Computed values

| compound | symmetry | case | experiment | theory | remark | result |
|---|---|---|---|---|---|---|
| AuInTe$_{2}$ | I4/mcm | - | - | rSCAN | - | average DOS within approximately ±0.4 eV of the Fermi level 0.519 states/eV per atom |
| WMo$_{6}$CrN$_{8}$ | Pm | -1% biaxial strain in the (001) plane | - | DFT (LDA) | - | average DOS within approximately ±0.4 eV of the Fermi level 0.447 states/eV per atom; E(ε) − E(0) 4.879 meV per atom; mean biaxial stress (tension positive) -8.097 GPa |
| BaPtAs | P213 | - | - | DFT (PBEsol) | - | average DOS within approximately ±0.4 eV of the Fermi level 0.424 states/eV per atom |
| TaVN$_{2}$ | P-6 | - | - | rev-vdW-DF2 | doubtful | average DOS within approximately ±0.4 eV of the Fermi level 0.247 states/eV per atom |
| NbMoO$_{4}$ | C2/m | - | - | DFT (PBEsol) | - | average DOS within approximately ±0.4 eV of the Fermi level 0.296 states/eV per atom |
| Mn$_{3}$GaN | P4/mmm | -1.5% biaxial strain in the (001) plane | unstrained Mn3GaN (cubic, Pm-3m): ordered moment 2.34 μB (for Mn, 4.2 K) | DFT (PBEsol) | not the ground state | average DOS within approximately ±0.4 eV of the Fermi level 0.922 states/eV per atom; maximum spin magnetic moment on a single atom 1.341 μ_B; E(ε) − E(0) 7.521 meV per atom; mean biaxial stress (tension positive) -7.648 GPa |
| FeGeSi | Ima2 | spins alternating (100) planes | - | DFT (PBEsol) | doubtful | average DOS within approximately ±0.4 eV of the Fermi level 0.809 states/eV per atom |
| ordered PtS$_{0.75}$Se$_{1.25}$ | P3m1 | -2.4% biaxial strain in the (0001) plane | - | PBE+D3(BJ) | - | average DOS within approximately ±0.4 eV of the Fermi level 0.208 states/eV per atom; E(ε) − E(0) 14.15 meV per atom; mean biaxial stress (tension positive) -4.960 GPa |